Calculated properties

formula & symmetry & system & method & remark & result & expt. \\
\hline
HgSb$_2$SeSCl$_2$ & Cm & +1% biaxial strain in the (100) plane & DD-RSH-CAM & doubtful: the step to a band edge, which was taken from another method's bands, may not hold here & calculated E$_{gap}$ 1.85 eV & - \\
Hf$_6$P$_2$As & P$\bar{6}$2m & - & PET-OMat-S (machine-learned potential) & - & volume per atom 18.5 Å³/atom & - \\
Ba$_4$AgAu$_2$Bi & R3m & R3m order with 75% unlike pairs & HSE06 & - & near-Fermi-level density of states (DOS, window half-width ≈ 0.4 eV) 0.517 states/eV per atom & - \\
Ag4Pt4Bi & I4/mmm & - & HSE06 & - & near-Fermi-level density of states (DOS, window half-width ≈ 0.2 eV) 0.340 states/eV per atom & - \\
chalcopyrite ZnSnP2 & I-42d & +3% biaxial strain in the (110) plane & HSE06 & - & calculated E$_g$^dir 1.229 eV; strain energy per atom 18.95 meV atom⁻¹; mean in-plane stress (negative in compression) 4.403 GPa & unstrained ZnSnP2 (I-42d): band gap = 1.45 eV (298 K) \\
TaCoGe & P4$_2$/mmc & - & PBEsol+DMFT & - & largest long-lived d-shell local moment in the paramagnetic state 0.131 μB; maximum instantaneous local moment of a d shell 1.417 μB; quasiparticle mass renormalization 1.166 & - \\
ZrPoTe & P6$_3$mc & - & TM & - & near-Fermi-level density of states (DOS, window half-width ≈ 0.2 eV) 0.354 states/eV per atom & - \\
Ca$_2$Pt$_2$GaSn$_3$ & Cm & - & PBEsol & - & ΔH$_f$ -0.78 eV/atom & - \\
CoNi$_4$Cu$_3$ & P2/m & -1% biaxial strain in the (001) plane & WC & - & near-Fermi-level density of states (DOS, window half-width ≈ 0.2 eV) 1.111 states/eV per atom; spin polarization near the Fermi level -60.74 %; maximum site-projected spin moment 1.706 μB & - \\
PdTeI$_2$ & P2$_1$/m & +1.5% shear strain between [100] and [010] & rev-vdW-DF2 & - & strain energy per atom 0.368 meV atom⁻¹; τ$_{shear}$ 0.258 GPa & - \\
Mg$_4$GaPb$_5$ & P4/mmm & - & SevenNet-0 (machine-learned potential) & - & ΔH$_f$ -0.02 eV/atom & - \\
Si$_2$PN$_3$ & P2$_1$ & on the lattice of Ge2PN3 & revTPSS & - & threshold energy for strong absorption (10 per micrometer) 2.456 eV; optical reflectivity at a wavelength of 589 nm 29.23 %; refractive index at a wavelength of 589 nm 3.352; k (589 nm) 0.082; refractive index at a wavelength of 193 nm 2.404; k (193 nm) 1.636 & - \\